Within DFT-r2SCAN, Sc3Zr2Si3 (space group P63/mcm) is found to have a crystal density of 4.24 g/cm³, a decomposition energy (negative if stable) of 50 meV atom⁻¹, a crystal binding energy relative to isolated atoms of 5.47 eV/atom and a D(EF) of 0.84 per eV per atom.
Within r²SCAN+rVV10, intermetallic Mn3Pd7 (space group Cmmm) is found to have a crystal density of 10.33 g/cm³, a decomposition energy (negative if stable) of 10 meV atom⁻¹, a crystal binding energy relative to isolated atoms of 4.55 eV/atom and a D(EF) of 0.59 per eV per atom.
Within DFT-r2SCAN, CuDy3S7Si (space group P63) is found to have a crystal density of 5.57 g/cm³ and a decomposition energy (negative if stable) of -32 meV atom⁻¹. As measured, it has a density of 5.591 g/cm³ (hexagonal, calculated from X-ray cell).
YAlSe3 (yttrium aluminum selenide) (space group P21/c) was studied in DFT-r2SCAN, where its crystal density equals 4.23 g/cm³, its decomposition energy (negative if stable) equals 47 meV atom⁻¹ and its crystal binding energy relative to isolated atoms equals 4.61 eV/atom.
C2HgN2 (space group I-42d) was studied in r²SCAN+rVV10, where its crystal density equals 4.28 g/cm³, its decomposition energy (negative if stable) equals 585 meV atom⁻¹ and its crystal binding energy relative to isolated atoms equals 4.58 eV/atom. In experiments on it, the density is 4 g/cm³ (tetragonal, 298 K).
Within DFT-r2SCAN, La5Ni2Cu5 (space group C2/m) is found to have a crystal density of 6.96 g/cm³, a decomposition energy (negative if stable) of 45 meV atom⁻¹, a crystal binding energy relative to isolated atoms of 4.20 eV/atom and a D(EF) of 0.75 per eV per atom.
In3Te2S2 (space group C2/m) was studied in r²SCAN+rVV10, where its crystal density equals 6.00 g/cm³, its decomposition energy (negative if stable) equals 73 meV atom⁻¹, its crystal binding energy relative to isolated atoms equals 3.25 eV/atom and its D(EF) equals 0.22 per eV per atom.
Sc2NiGaSi5 (scandium nickel gallium silicide) (space group Amm2) was studied in DFT-r2SCAN, where its crystal density equals 4.10 g/cm³, its decomposition energy (negative if stable) equals 112 meV atom⁻¹, its crystal binding energy relative to isolated atoms equals 4.77 eV/atom and its D(EF) equals 0.38 per eV per atom.
MnFe14Ge (manganese iron germanide) (space group Cmmm) was studied in DFT-r2SCAN, where its crystal density equals 7.92 g/cm³, its decomposition energy (negative if stable) equals 37 meV atom⁻¹, its crystal binding energy relative to isolated atoms equals 4.53 eV/atom and its D(EF) equals 0.64 per eV per atom.
Sc5Se4Si (space group I4/m) was studied in DFT-r2SCAN, where its crystal density equals 4.61 g/cm³, its decomposition energy (negative if stable) equals 4 meV atom⁻¹, its crystal binding energy relative to isolated atoms equals 5.16 eV/atom and its D(EF) equals 0.48 per eV per atom.
intermetallic FeCoAl (space group P3m1) was studied in DFT-r2SCAN, where its crystal density equals 6.75 g/cm³, its decomposition energy (negative if stable) equals 81 meV atom⁻¹, its crystal binding energy relative to isolated atoms equals 4.62 eV/atom and its D(EF) equals 0.58 per eV per atom.
Within DFT-r2SCAN, ScZr3O (scandium zirconium oxide) (space group Pm-3m) is found to have a crystal density of 5.92 g/cm³, a decomposition energy (negative if stable) of 141 meV atom⁻¹ and a D(EF) of 1.02 per eV per atom.
Within DFT-r2SCAN, intermetallic Sc7Al3 (space group Immm) is found to have a crystal density of 3.04 g/cm³, a decomposition energy (negative if stable) of 16 meV atom⁻¹, a crystal binding energy relative to isolated atoms of 4.22 eV/atom and a D(EF) of 0.83 per eV per atom.
Within DFT-r2SCAN, NiTi2O5 (nickel titanium oxide) (space group Cmcm) is found to have a crystal density of 4.34 g/cm³, a decomposition energy (negative if stable) of 34 meV atom⁻¹ and a crystal binding energy relative to isolated atoms of 6.29 eV/atom.
Within r²SCAN+U, AgCr(SO4)2 (space group C2/m) is found to have a crystal density of 3.91 g/cm³ and a decomposition energy (negative if stable) of -2 meV atom⁻¹.
InO3Si (space group P-31m) was studied in DFT-r2SCAN, where its crystal density equals 4.70 g/cm³, its decomposition energy (negative if stable) equals 301 meV atom⁻¹ and its crystal binding energy relative to isolated atoms equals 5.24 eV/atom.